With LDA, we obtain for the (11-20) NiFeMn surface (space group #156) (slab thickness = 3.6 Å) (remark: doubtful) a computed band gap of 0.00 eV. Calculations on the (100) epsilon-SnAg3 surface (slab thickness = 9.6 Å) with r2SCAN (remark: doubtful: it includes the strain energy of another functional's geometry) yield a surface energy of 0.63 J/m². Calculations on the (10-10) NbTi2N3 surface (space group #164) (slab thickness = 5.2 Å) with MACE-MPA-0 (machine-learned potential) yield a surface energy of 2.51 J/m². Calculations on the (11-20) surface of AgSnTeSe (space group R3m) (8.4 Å film) with PBE yield an ionization energy of 5.00 eV. Calculations on the (010) surface of CdBiS2Br (space group C2/m) (6.0 Å film) with r2SCAN yield an electron affinity of 4.55 eV. With PBEsol, we obtain for the (010) Zn2CdMgS4 surface (space group #8) (slab thickness = 5.9 Å) an electron affinity of 3.57 eV. Calculations on the (111) vacancy-ordered double perovskite SnCs2Cl6 surface (space group #225) (slab thickness = 12.4 Å) with PBE yield a surface energy of 0.06 J/m². With MACE-MPA-0+D3(BJ) (machine-learned potential), we obtain for WMoSe4 (space group #12) a formation energy of -0.65 eV per atom. With HSE06@PBE, we obtain for the (010) monoclinic ZrO2 surface (slab thickness = 7.8 Å) an ionization energy of 4.84 eV. Calculations on a neutral Mn vacancy in MnCl2 (space group Ccce) (24-atom cell) with r²SCAN+rVV10 yield a net spin moment of the cell of 3 μB and a largest spin moment on one atom of 4.424 μB. Calculations on Pt3S2Se4 (space group #12) with PBE+D3(BJ) yield a density of states within about 0.4 eV of the Fermi level of 0.210 states/eV per atom. Calculations on the (11-20) PbSiGe2 surface (space group #156) (slab thickness = 6.3 Å) with PBE yield a surface energy of 0.49 J/m². With HSE06@PBE, we obtain for neutral antisite tin on the germanium sublattice (next to 2 Si and 2 Sn) in SnSi2Ge3 (space group #119) (30-atom supercell) a computed widest gap near the Fermi level of 0.664 eV and a computed gap between filled and empty levels of 0.664 eV. With r2SCAN, we obtain for Al3PAsSb (space group #8) (remark: doubtful: it includes the strain energy of another functional's geometry) a formation energy of -0.51 eV per atom. Calculations on B6O (space group #166) with r2SCAN yield a formation energy of -0.76 eV per atom. With r2SCAN, we obtain for NbScSi (space group #69) a lattice constant a of 5.160 Å, a lattice constant b of 8.806 Å and a lattice constant c of 9.314 Å. With PBEsol, we obtain for NbTa2C3 (space group #164) a lattice constant a of 3.143 Å and a lattice constant c of 7.691 Å. Calculations on a neutral vacant lithium site in GaLi (space group #227) (Li-rich limit, 32-atom supercell) with PBEsol (remark: doubtful) yield a formation energy of -0.08 eV. With WC, we obtain for a (0001)-oriented slab of BiRb3 (~12 Å thick, outermost Rb replaced by Na) an electron affinity of 3.01 eV. Calculations on MnNb (space group #65) with PBEsol (remark: without LO-TO splitting) yield a highest zone-center phonon of 276 cm⁻¹. With SevenNet-0 (machine-learned potential), we obtain for chalcopyrite AlCuTe2 a volume of 28.0 Å³ per atom. Calculations on aluminum-site silicon (5-fold site) in Al4Ba (space group #139) (doped at 1 in 20, biaxially strained by +1.5% in the (001) plane) with PBE (remark: doubtful: it includes the strain energy of another functional's geometry) yield a substitution energy of 0.02 eV. With PBEsol, we obtain for CrOsSb3As (space group #6) a lattice constant a of 5.841 Å, a lattice constant b of 3.126 Å, a lattice constant c of 6.629 Å, a density of 9.363 g/cm³, a mean distance to the nearest neighbour of 2.564 Å and a mean distance from Cr to its 6 nearest neighbours of 2.614 Å. Calculations on the (11-20) KO3Br surface (space group #160) (slab thickness = 8.9 Å) with HSE06 yield an electron affinity of 1.78 eV. With PBEsol, we obtain for neutral antisite silicon on the carbon sublattice in Ti5Si3C (space group #193) (36-atom supercell) a density of states within about 0.4 eV of the Fermi level of 0.558 states/eV per atom. Calculations on the (111) Cu3Pt surface (space group #221) (slab thickness = 10.8 Å) with MEAM (force field) yield a surface energy of 1.38 J/m². With PBEsol, we obtain for Hf3C2N (space group #139) a formation energy of -1.40 eV per atom. Calculations on the (110) surface of VN (space group F-43m) (10.8 Å film) with LDA yield a mean distance to the nearest neighbour of 1.844 Å, a distance between the film's outermost nuclei of 9.545 Å and a shortest distance between two atoms of 1.787 Å. With PBE, we obtain for a (111)-oriented slab of Co (around 14 Å in thickness) a lattice constant a of 2.488 Å, a mean distance to the nearest neighbour of 2.453 Å and a height between the outermost atoms of 12.09 Å. With PBE, we obtain for the (001) B20 RuGe surface (slab thickness = 4.8 Å) a work function of 4.70 eV. With WC, we obtain for a (110) film of Fe (about 8 Å thick, with Ni for the outermost Fe) a magnetic moment of 1.63 μB per atom. With MACE-MPA-0 (machine-learned potential), we obtain for Ti3Hf2C2N3 (space group Cm) a bulk modulus of 266 GPa.